{"compound": "MnNi5P", "space_group": "No. 123", "system": "point defect V_{Mn}[0], 28-atom cell", "method": "DFT-r2SCAN", "average outward relaxation of the first-neighbor shell around the defect [Å]": -0.045, "maximum host-atom displacement [Å]": 0.067}
{"compound": "Ta3NbTi2C6", "space_group": "No. 156", "system": "point defect V_{C}[0] (site 2 of 6), 48-atom cell", "method": "DFT-r2SCAN", "average outward relaxation of the first-neighbor shell around the defect [Å]": 0.081, "maximum host-atom displacement [Å]": 0.088}
{"compound": "Sr2CaSbBr3", "space_group": "P4/mmm", "system": "neutral Ca-on-Sr antisite, 28-atom cell", "method": "DFT-r2SCAN", "average outward relaxation of the first-neighbor shell around the defect [Å]": -0.066, "maximum host-atom displacement [Å]": 0.070}
{"compound": "Au5Ag3In6Sn2", "space_group": "No. 25", "system": "point defect V_{Sn}[0] (next to 1 Ag and 6 Au), 32-atom cell", "method": "DFT-r2SCAN", "average outward relaxation of the first-neighbor shell around the defect [Å]": 0.051, "maximum host-atom displacement [Å]": 0.289}
{"compound": "WCr2PtN", "space_group": "No. 123", "system": "point defect Cr_{W}[0], 40-atom cell", "method": "DFT-r2SCAN", "average outward relaxation of the first-neighbor shell around the defect [Å]": -0.049, "maximum host-atom displacement [Å]": 0.064}
{"compound": "InGa5P3Sb3", "space_group": "No. 1", "system": "point defect Sb_{Ga}[0] (site 5 of 5), 24-atom cell", "method": "DFT-r2SCAN", "average outward relaxation of the first-neighbor shell around the defect [Å]": 0.218, "maximum host-atom displacement [Å]": 0.313}
{"compound": "FeCoAl12", "space_group": "No. 38", "system": "point defect V_{Al}[0] (next to 10 Al and 1 Co), 28-atom cell", "method": "DFT-r2SCAN", "average outward relaxation of the first-neighbor shell around the defect [Å]": -0.085, "maximum host-atom displacement [Å]": 0.280}
{"compound": "MgAu5Cu4", "space_group": "No. 123", "system": "point defect V_{Mg}[0], 40-atom cell", "method": "DFT-r2SCAN", "average outward relaxation of the first-neighbor shell around the defect [Å]": -0.067, "maximum host-atom displacement [Å]": 0.168}
{"compound": "Pd6Sn2Te", "space_group": "No. 189", "system": "point defect Pd_{Sn}[0], 27-atom cell", "method": "DFT-r2SCAN", "average outward relaxation of the first-neighbor shell around the defect [Å]": -0.011, "maximum host-atom displacement [Å]": 0.341}
{"compound": "UOSe", "space_group": "P4/nmm", "system": "neutral Se vacancy, 24-atom cell", "method": "DFT-PBEsol", "average outward relaxation of the first-neighbor shell around the defect [Å]": -0.035, "maximum host-atom displacement [Å]": 0.088}
{"compound": "HfZrTiPdNi3As4", "space_group": "No. 1", "system": "point defect V_{Ni}[0] (4-fold site), 33-atom cell", "method": "DFT-r2SCAN", "average outward relaxation of the first-neighbor shell around the defect [Å]": -0.021, "maximum host-atom displacement [Å]": 0.048}
{"compound": "Hg3Zn2Te5", "space_group": "No. 8", "system": "point defect V_{Zn}[0] (site 1 of 2), 30-atom cell", "method": "DFT-r2SCAN", "average outward relaxation of the first-neighbor shell around the defect [Å]": -0.084, "maximum host-atom displacement [Å]": 0.295}